{"compound": "Cs2S2O6", "space_group": "P63mc", "method": "r²SCAN+rVV10", "net magnetic moment [μB/atom]": 0.00}
{"compound": "ordered Zr0.75Ti0.25O2", "space_group": "P1", "method": "r²SCAN+rVV10", "formation energy [eV/atom]": -3.68}
{"compound": "Mg2SnGeN4", "space_group": "Pmn21", "method": "DFT-r2SCAN", "volume [Å³/atom]": 12.8}
{"compound": "Zn2Ta2O7", "space_group": "Fd-3m", "method": "DFT-r2SCAN", "density [g/cm³]": 7.64, "energy above competing phases [meV/atom]": 199, "cohesive energy [eV/atom]": 5.91}
{"compound": "Zn15OsO16", "space_group": "P1", "method": "DFT-r2SCAN", "remark": "the magnetic order is undecided", "net magnetic moment [μB/atom]": 0.06}
{"compound": "MgMo2O4", "space_group": "Fd-3m", "method": "DFT-HSE06", "formation energy [eV/atom]": -1.98}
{"compound": "(221) alpha′-Ag3In surface", "space_group": "Pm-3m", "method": "DFT-r2SCAN", "work function [eV]": 4.25}
{"compound": "NaAg7Mg16Al8Te32", "space_group": "I-42m", "method": "HSEsol", "formation energy [eV/atom]": -0.75}
{"compound": "Sb2S3", "space_group": "R-3m", "method": "HSE06+D3", "computed band gap [eV]": 0.59, "observed": "Sb2S3 (orthorhombic, Pnma): band gap = 1.7 eV (300 K)"}
{"compound": "Mg2HgZn2Se5", "space_group": "I-4m2", "method": "r²SCAN+rVV10", "density [g/cm³]": 5.13, "energy above competing phases [meV/atom]": 27, "cohesive energy [eV/atom]": 3.06}
{"compound": "TiNb2C2", "space_group": "C2/c", "method": "DFT-r2SCAN", "formation energy [eV/atom]": -0.70}
{"compound": "Zr36RhGe17N18", "space_group": "P-6m2", "method": "DFT-r2SCAN", "net magnetic moment [μB/atom]": 0.00}
{"compound": "Sc5W2C7", "space_group": "Cmmm", "system": "(100) surface", "method": "r²SCAN+rVV10", "work function [eV]": 3.72}
{"compound": "Sr4Al6O12S", "space_group": "I-43m", "method": "r²SCAN+U, at the ground state's structure", "estimated depth of Ce³⁺'s 5d level below the conduction band [eV]": 0.16}
{"compound": "Ti6IrZn", "space_group": "Pm-3", "method": "DFT-r2SCAN", "volume [Å³/atom]": 15.9}
{"compound": "Ti3C2P", "space_group": "P63/mmc", "method": "DFT-r2SCAN", "density [g/cm³]": 4.68, "energy above competing phases [meV/atom]": 1, "cohesive energy [eV/atom]": 6.53, "states at Fermi level [per eV per atom]": 0.38}
{"compound": "Nb4WSe10", "space_group": "R3m", "method": "r²SCAN+rVV10", "remark": "the magnetic order is undecided", "net magnetic moment [μB/atom]": 0.23}
{"compound": "GaCrO3", "space_group": "C2/c", "method": "r²SCAN+U", "bulk modulus [GPa]": 192}
{"compound": "MgZrO3", "space_group": "R-3", "method": "DFT-HSE06", "volume [Å³/atom]": 11.6}
{"compound": "RbAg3Te2", "space_group": "C2/m", "method": "r²SCAN+rVV10", "elongation of the equilibrium shape": 1.23, "flatness of the equilibrium shape": 1.19, "share of the equilibrium shape on its main form of face [%]": 19, "mean surface energy of the equilibrium shape [J/m²]": 0.41, "formation energy of a 5 nm particle [eV per atom]": -0.359, "sphericity of the equilibrium shape": 0.932}
{"compound": "La4Ga3Ge", "space_group": "Pmm2", "method": "DFT-r2SCAN", "bulk modulus [GPa]": 53}
{"compound": "MgCoGe", "space_group": "P4/nmm", "method": "DFT-r2SCAN", "remark": "the magnetic order is undecided", "largest atomic moment [μB]": 0.36, "magnetisation [T]": 0.00, "size of the spin polarisation at Fermi level [%]": 0.00, "lead of parallel spins over the best other order [meV per magnetic atom]": -1}
{"compound": "GdZrP", "space_group": "I4/mmm", "system": "H_{i}", "method": "DFT-r2SCAN", "binding energy of one added H atom [eV]": 0.74, "volume that one added H atom takes up [Å³]": 3.2, "change of the cell's net moment with one H atom added [μB]": 0.24}
{"compound": "RbPd4S2", "space_group": "P42/mnm", "method": "DFT-r2SCAN", "net magnetic moment [μB/atom]": 0.00}
{"compound": "Mg2AuZn", "space_group": "P21/m", "system": "(11-2) surface", "method": "RPBE", "adsorption energy of H by RPBE [eV]": 0.053, "adsorption energy of CO by RPBE [eV]": -0.23, "adsorption energy of H less that of CO by RPBE [eV]": 0.29}
{"compound": "Ta2NbSe2S4", "space_group": "Cm", "method": "r²SCAN+D4", "volume [Å³/atom]": 21.0}
{"compound": "KCuSe", "space_group": "P63/mmc", "method": "DFT-r2SCAN", "formation energy [eV/atom]": -0.81}
{"compound": "CuSn2Sb3", "space_group": "P3m1", "method": "r²SCAN+rVV10", "density [g/cm³]": 6.70, "energy above competing phases [meV/atom]": 104, "cohesive energy [eV/atom]": 3.15, "states at Fermi level [per eV per atom]": 0.47}
{"compound": "GeAs2Se4", "space_group": "R-3m", "method": "optB86b-vdW", "volume [Å³/atom]": 22.8}
{"compound": "Ag16Cu8P8PoS31", "space_group": "P1", "method": "DFT-r2SCAN", "computed band gap with spin-orbit coupling [eV]": 1.09}
{"compound": "(001) InTaO3 surface", "space_group": "C2/m", "method": "the study of adsorption in HSE06 (starting from r²SCAN's structures)", "remark": "at this coverage", "adsorption energy of H by HSE06 [eV]": 0.67}
{"compound": "(100) Zr5CrSb2 surface", "space_group": "I4/mcm", "method": "the study of adsorption in HSE06+D4 (starting from r²SCAN's structures)", "adsorption energy of H by HSE06+D4 [eV]": -1.28}